Calculated properties

compound & symmetry & functional & result \\
\hline
tetragonal TiV$_{2}$Ir & P4$_{2}$/mmc & r²SCAN & states at the Fermi level per eV per atom of its element (Ti 3d) 0.61; states at the Fermi level per eV per atom of its element (V 3d) 0.66; states at the Fermi level per eV per atom of its element (Ir 5d) 0.24 \\
trigonal RaGaAtO$_{6}$ & P312 & r²SCAN & mean Bader basin volume (Ra) 30.3 Å³; mean Bader basin volume (Ga) 7.2 Å³; mean Bader basin volume (At) 11.6 Å³; mean Bader basin volume (O) 16.1 Å³ \\